Calculated properties

Formula, Symmetry, Case, Theory, Remark, Result, expt.
CuPtO₃, R-3, -, CHGNet 0.3.0 (machine-learned potential), -, lowest optical phonon at the zone centre (negative if imaginary) 73.03 cm⁻¹, -
BaAu2BAs, I4mm, -, HSE06, -, lowest optical phonon at the zone centre (negative if imaginary) 32.16 cm⁻¹, -
AuCrO₂, Cmcm, -, r²SCAN, -, mean electron mass 0.85 m_e, -
ZnCd₃SSe₂Te, Cm, -, PBEsol, -, lowest optical phonon at the zone centre (negative if imaginary) 31.34 cm⁻¹, -
ZrNb, Pm-3m, -, r²SCAN+SOC, -, density of states within about 0.2 eV of the Fermi level 1.888 states/eV per atom, -
wurtzite beryllium monoxide, P6₃mc, -1% biaxial strain in the (10-10) plane, HSE06+BSE, -, binding energy of the lowest direct exciton 0.670 eV; energy of the lowest bright exciton 9.064 eV; refractive index at 589 nm with excitons 1.789, "unstrained BeO (hexagonal, P63mc): refractive index 1.72 (at 589 nm); unstrained BeO (wurtzite, P63mc): exciton binding energy 175 meV"
PdTl₂Br₆, Fm-3m, -, BLYP, -, energy of formation -0.7 eV/atom, -
Pb₂Cd₂S₃Te, Cm, +1.6% uniaxial strain along [010], HSE06, -, longest distance from Te to its first shell of neighbours 3.451 Å; mean transverse strain -0.643 %, -
ZnTe (zinc telluride), P6₄22, +1.5% uniaxial strain along [0001], LAK, -, calculated band gap 1.0 eV, "unstrained ZnTe (cubic, F-43m): band gap 2.26 eV (300 K)"
Y3Si2N3O4, I-4m2, -, PBEsol, -, energy of formation -2.4 eV/atom, -
Sc₂InN₃, Immm, -, r²SCAN, without LO-TO splitting, top optical phonon 559 cm-1, -
SnGe₅Si₂, P3m1, -, r²SCAN, -, density of states within about 0.2 eV of the Fermi level 0.042 states/eV per atom, -
ScAlN₂, C2/m, -, r²SCAN, -, lowest optical phonon at the zone centre (negative if imaginary) 206.5 cm⁻¹, -
MgSnAs2, Pna21, -, DD-r²SCANH, -, calculated smallest direct gap 1.551 eV, -
Ru₃GeSi₂, P4/mmm, -, PBEsol, -, volume 13 Å³/atom, -
In₄SiO₈, C2/m, -, HSE06, -, mean electron mass 0.27 m_e, -
LuCuGe, P63mc, -, PBEsol, -, lowest optical phonon at the zone centre (negative if imaginary) 101.8 cm⁻¹; resistivity from phonons at 300 K (in the basal plane) 16.77 μΩ cm; resistivity from phonons at 300 K (along c) 53.14 μΩ cm; electron-phonon coupling constant λ 0.099; electrons' mean free path at 300 K 23.35 nm, -
Al₅N₃As₂, R3m, -, PBEsol, -, density of states within about 0.2 eV of the Fermi level 0.267 states/eV per atom, -
PbSe2, I4/mcm, +0.75% uniaxial strain along [100], optB88-vdW, -, lowest optical phonon at the zone centre (negative if imaginary) -28.43 cm⁻¹, -
HfNbSn2S4Se4, P-1, -, r²SCAN+D3(BJ), -, volume 24 Å³/atom, -
alpha-oxygen, C2/m, -, rev-vdW-DF2, -, volume 18 Å³/atom, -
B₃As₂Sb, I-4m2, +2% biaxial strain in the (001) plane, OFR2, -, "energy relative to the unstrained cell 9.371 meV/atom; mean in-plane stress, positive in tension 4.879 GPa", -
BaZnGa, Imm2, -, r²SCAN, -, volume 26 Å³/atom, -
MgPbBr₄, P2/m, -, rVV10, -, volume 31 Å³/atom, -
Sr2AlO4, I4/mmm, -, HSE06, -, elastic constant C44 57.37 GPa; Poisson's ratio (Hill average) 0.278; longitudinal speed of sound in a polycrystal 6.408 km/s; transverse speed of sound in a polycrystal 3.551 km/s; elastic Debye temperature 502.7 K, -
ScO2, P-1, -, optB88-vdW, -, density of states within about 0.2 eV of the Fermi level 0.329 states/eV per atom, -
NaC₂O₂, C2/m, -, PBEsol, -, density 2.042 g/cm³; mean distance to the nearest neighbour 1.484 Å; lattice constant a 12.41 Å; lattice constant b 6.233 Å; lattice constant c 3.433 Å; β of the conventional cell 104.5 °, -
L11 PtCu, -, -, optB88-vdW, without LO-TO splitting, top optical phonon 230 cm-1, -
zircon-type hafnium(IV) silicate, -, +1.5% biaxial strain in the (001) plane, PBEsol, -, "energy relative to the unstrained cell 5.803 meV/atom; mean in-plane stress, positive in tension 5.575 GPa", -
LiYS2, R3m, -, rSCAN, -, hole mass (harmonic mean over directions) 0.639 m_e, -
CuInSnTe₃Se, P1, -, PET-OMAD-S (machine-learned potential), -, energy of formation -0.2 eV/atom, -
Pt₂Ni₂AgIrAl₆, I4mm, -, PBEsol, -, volume 14 Å³/atom, -